{"compound": "HfMoN2", "space_group": "P312", "system": "W substituting for Mo (site 1 of 3), 1 in 9", "method": "r²SCAN-L", "average DOS within approximately ±0.4 eV of the Fermi level [states/eV per atom]": 0.332}
{"compound": "AuCuHfTi (110)", "space_group": "P4mm", "system": "9.3 Å film", "method": "LDA", "remark": "doubtful: it includes the strain energy of another functional's geometry", "surface energy per unit area [J/m²]": 2.19}
{"compound": "NaPbIrH6", "space_group": "F-43m", "system": "(110) surface, 10.4 Å film", "method": "optB88-vdW", "ionisation energy [eV]": 5.04}
{"compound": "Na2Ga2O2SSe", "space_group": "Pm", "system": "neutral Se vacancy, 32-atom cell", "method": "HSE06", "largest atomic shift in the host crystal [Å]": 0.476}